α-PbO2-type TiO2 with 1 Er for Ti and 1 Ta for Ti in 16 formula units (lowest arrangement found, stress-free, space group P1) was studied in r²SCAN+rVV10 (remark: not checked against measurements; the α-PbO2-type cell's phonons weren't tested), where its length of the shortest cell axis equals 4.593 angstrom, its second-longest lattice constant equals 4.930 angstrom, its longest lattice parameter equals 5.525 angstrom, its volume per f.u. equals 31.28 Å³ and its Δr_max from ideal atomic positions equals 0.32 angstrom.
α-PbO2-type TiO2 with 1 Pb for Ti and 2 Ta for Ti in 16 formula units (lowest arrangement found, stress-free, space group P1) was studied in r²SCAN+rVV10 (remark: not checked against measurements; the α-PbO2-type cell is partly reconstructed; the α-PbO2-type cell's phonons weren't tested), where its length of the shortest cell axis equals 4.612 angstrom, its second-longest lattice constant equals 4.979 angstrom, its longest lattice parameter equals 5.548 angstrom, its volume per f.u. equals 31.84 Å³ and its Δr_max from ideal atomic positions equals 0.80 angstrom.